DFT results

LiCN4H2O [P-1], sheet, 2 layers; HSE06+D3; vertical distance between the top and bottom atoms: 14.33 Å; mean interlayer distance: 7.393 Å
Ac₂SiBr₂, neutral Ac-site vacancy in a sheet, 35 atoms per supercell; r²SCAN; vertical distance between the top and bottom atoms: 7.284 Å; mean outward NN displacement Δr around the defect: 0.259 Å; largest atomic shift in the host crystal: 0.432 Å
zirconium tritelluride, neutral Zr-site vacancy in a sheet, 32 atoms per supercell; r²SCAN; vertical distance between the top and bottom atoms: 7.203 Å; mean outward NN displacement Δr around the defect: -0.108 Å; largest atomic shift in the host crystal: 1.708 Å
Zr₂TiTe₆, neutral antisite Zr on the Te sublattice (next to 2 Ti and 1 Zr) in a sheet, 27 atoms per supercell; r²SCAN; vertical distance between the top and bottom atoms: 3.667 Å; mean outward NN displacement Δr around the defect: 0.263 Å; largest atomic shift in the host crystal: 0.423 Å
ErHCl [R3̄m, No. 166], isolated sheet, 1 monolayer; rVV10; vertical distance between the top and bottom atoms: 6.186 Å; cell parameter a: 3.803 Å
NbMo₂SSe₅, neutral antisite S on the Se sublattice (site 2 of 5) in a sheet, 27 atoms per supercell; r²SCAN; vertical distance between the top and bottom atoms: 3.421 Å; mean outward NN displacement Δr around the defect: -0.014 Å; largest atomic shift in the host crystal: 0.052 Å
Ge₂SeTe [Pmc2₁, No. 26], isolated sheet, 4L; r2SCAN+rVV10 (remark: doubtful: the cell's symmetry or starting geometry may have kept it from a lower structure); vertical distance between the top and bottom atoms: 20.84 Å
ZrWMoS₆, neutral S-site vacancy (next to 1 Mo and 2 Zr) in a sheet, 27 atoms per supercell; r²SCAN; vertical distance between the top and bottom atoms: 3.254 Å; mean outward NN displacement Δr around the defect: 0.148 Å; largest atomic shift in the host crystal: 0.294 Å
HfSn₄S₉Se, neutral antisite Se on the S sublattice (site 3 of 9) in a sheet, 30 atoms per supercell; HSE06; vertical distance between the top and bottom atoms: 3.227 Å; mean outward NN displacement Δr around the defect: 0.017 Å; largest atomic shift in the host crystal: 0.133 Å
Rb₂NaMnF₆, (100) surface slab, around 12 angstroms thick, outermost fluorine swapped out for hydrogen; PBEsol; vertical distance between the top and bottom atoms: 11.49 Å; distance from a substituted site to the nearest host atom in the film: 1.603 Å
MnSbTe, neutral antisite Te on the Sb sublattice in a sheet, 36 atoms per supercell; PBEsol; vertical distance between the top and bottom atoms: 3.667 Å; mean outward NN displacement Δr around the defect: -0.005 Å; largest atomic shift in the host crystal: 0.078 Å
SiAsS, neutral antisite As on the S sublattice in a sheet, 36 atoms per supercell; HSE06; vertical distance between the top and bottom atoms: 3.087 Å; mean outward NN displacement Δr around the defect: -0.029 Å; largest atomic shift in the host crystal: 0.108 Å
Zr₂TiSe₆, neutral antisite Ti on the Zr sublattice in a sheet, 36 atoms per supercell; r²SCAN; vertical distance between the top and bottom atoms: 3.083 Å; mean outward NN displacement Δr around the defect: -0.103 Å; largest atomic shift in the host crystal: 0.106 Å
LiH₂N [C2/c, No. 15], isolated sheet, 3L; HSE06+D3 (remark: doubtful: two programs disagree under rVV10); vertical distance between the top and bottom atoms: 13.69 Å
PdGeS₃, Au substitutional on Pd in a sheet, 1 of 4 replaced; PBEsol (remark: doubtful: the cells may differ in a second way, such as a distortion that only some of them made, so their differences needn't come from the stated change); vertical distance between the top and bottom atoms: 8.351 Å; areal strain based on area per atom: 0.652 %
ZrTe, neutral Zr-on-Te antisite in a sheet, 36-atom cell; r²SCAN; vertical distance between the top and bottom atoms: 4.426 Å; mean outward NN displacement Δr around the defect: 0.039 Å; largest atomic shift in the host crystal: 0.157 Å